Calculated properties

- tetragonal Ra(OH)Cl·2H2O (P4/nmm): r²SCAN+rVV10 in-plane (ab) hole effective mass 4.4 m_e
- monoclinic La2AtBr5 (Pm): r²SCAN+rVV10 hole effective mass at 2° from [101] 1.1 m_e, hole effective mass along the b axis 1.4 m_e, m_h* along [10−1] 6.6 m_e
- Cs2PuB2O7 (C2/c): r2SCAN hole effective mass along the b axis 3.7 m_e, m_h* along [101] 4.5 m_e
- triclinic Ti4O7 (P1): r²SCAN+U hole effective mass m_h* at 26° from the b* axis 29 m_e, hole effective mass at 16° from [10−1] 37 m_e
- SrThBr6 (Pmma): r²SCAN+rVV10 a-axis hole mass m_h,a 1.6 m_e, hole effective mass along the b axis 2.4 m_e, hole effective mass along c 10 m_e
- Na4NiTeO6 (P-1): r²SCAN+U hole effective mass at 7° from [110] 12 m_e, hole effective mass at 11° from [10−1] 28 m_e, hole effective mass at 24° from [1−11] 40 m_e
- monoclinic Ga2Mn3O8 (C2/m): r²SCAN+U hole effective mass m_h* at 18° from the (001) normal 1.2 m_e, hole mass 18° off the a-axis 6.1 m_e, hole effective mass along the b axis 12 m_e
- trigonal PuTh2O6 (P-3m1): r2SCAN in-plane (ab) hole effective mass 16 m_e